First-principles data

MACE-MPA-0 (machine-learned potential) predicts that a sheet of TiOBr (Pmmn) (1 layer) (remark: doubtful: it includes the strain energy of another functional's geometry) has a ΔE_f of -2.29 eV atom⁻¹.

PBEsol predicts that Hg3Sn (C2/m) has a ΔE_f of 0.00 eV atom⁻¹.

r2SCAN+D3(BJ) predicts that a sheet of WSeTe (Pm) (1 layer) has a ΔE_f of -0.24 eV atom⁻¹.

PBE predicts that AlN (Fm-3m) has a ΔE_f of -1.18 eV atom⁻¹. Experimentally, AlN (hexagonal, P63mc) has a formation enthalpy of -318 kJ/mol (298 K).

PBE+D3 predicts that In9Ga3Se6TeS5 (P31m) (remark: doubtful: it includes the strain energy of another functional's geometry) has a ΔE_f of -0.55 eV atom⁻¹.

PET-OMat-S (machine-learned potential) gives AuCuSn2 (Imm2) a ΔE_f of -0.12 eV atom⁻¹.

LDA gives rock-salt YO (remark: doubtful: it includes the strain energy of another functional's geometry) a ΔE_f of -3.28 eV atom⁻¹.

r2SCAN predicts that ordered Ga0.25Al0.75Sb0.5As0.5 (Pm) has a ΔE_f of -0.38 eV atom⁻¹.

SevenNet-l3i5 (machine-learned potential) predicts that NbTaO4 (Cm) (remark: doubtful: it includes the strain energy of another functional's geometry) has a ΔE_f of -2.20 eV atom⁻¹.

PET-OMAD-S (machine-learned potential) predicts that TaNbP2 (C2) has a ΔE_f of -1.07 eV atom⁻¹.

PBEsol predicts that TiNbSi4 (F222) has a ΔE_f of -0.67 eV atom⁻¹.

MS2 predicts that fluorite-type PtSn2 (remark: doubtful: it includes the strain energy of another functional's geometry) has a ΔE_f of -0.49 eV atom⁻¹.